Calculated properties

DFT-r2SCAN run on ordered Mg0.25Zn0.75Te (space group P-43m), (110) in-plane biaxial strain of +1.5% finished: εs = 10
DFT-PBEsol run on LiAgGa2S4 (space group I-4) finished: εs = 9
r2SCAN+D3(BJ) run on CsHS (space group I4/m) finished: εs = 8
DFT-r2SCAN run on Cs2Ac2SeS3 (space group Pm) finished: εs = 11